When Sc$_6$Co$_2$Al(1 1 1) surface (space group Immm) is calculated with r²SCAN, the E$_{surf}$ is 1.44 J/m2. When the (110) surface of Cu5Au4Al (space group P4/m) is calculated with r²SCAN, the E$_{surf}$ is 1.37 J/m2. We ran r²SCAN+rVV10 on Au$_3$Sb(NO$_2$)$_4$(NO$_3$)$_{16}$(1 0 -2) surface (space group P-1) and found that its E$_{surf}$ is 0.19 J/m2. We ran r²SCAN on FePb$_2$(1 1 0) surface (space group I4/mcm) and found that its E$_{surf}$ is 0.45 J/m2. When the (001) surface of Be2SnSiP4 (space group I-4) is calculated with r²SCAN, the E$_{surf}$ is 1.21 J/m2. We ran r²SCAN on the (10-10) surface of HoY3 (space group P63/mmc) and found that its E$_{surf}$ is 1.09 J/m2. When TaBeB(0001) surface (space group P6$_3$/mmc) is calculated with r²SCAN, the E$_{surf}$ is 3.97 J/m2. When wurtz-stannite Li$_2$CdGeS$_4$(1 1 0) surface is calculated with r²SCAN+rVV10, the E$_{surf}$ is 0.45 J/m2. When the (10-1) surface of Au2Ga2Te3Se (space group C2) is calculated with r²SCAN+rVV10, the E$_{surf}$ is 0.33 J/m2. When the (110) surface of Ag3PO4 (space group P-43n) is calculated with r²SCAN (remark: may be polar), the E$_{surf}$ is 0.65 J/m2. When CaY$_2$Se$_4$(1 1 1) surface (space group P2/m) is calculated with r²SCAN, the E$_{surf}$ is 0.44 J/m2. When the (001) surface of BiZr2O2 (space group I4/mmm) is calculated with r²SCAN+rVV10, the E$_{surf}$ is 1.17 J/m2. When SrCaGe(0 0 1) surface (space group Pnma) is calculated with r²SCAN+rVV10, the E$_{surf}$ is 0.79 J/m2. We ran r²SCAN on Cu1 Pr1 S2 (102) (space group P21/c) and found that its E$_{surf}$ is 0.51 J/m2. We ran r²SCAN on Pd$_5$Te$_2$(1 1 -1) surface (space group C2/m) (remark: perhaps lowered by a distortion) and found that its E$_{surf}$ is 0.70 J/m2. When the (21-31) surface of (CS2)(S12) (space group R-3m) is calculated with r²SCAN+rVV10, the E$_{surf}$ is 0.16 J/m2.